Task: estimate the ωB97X-D3(BJ) result for gaseous TaClBr4 (name: tetrabromochlorotantalum).
Answer: largest bromine–tantalum–chlorine bond angle 180 deg